## LaCo2Ga intermetallic [#166]
AM05 results
formation energy per atom: -0.30 eV atom⁻¹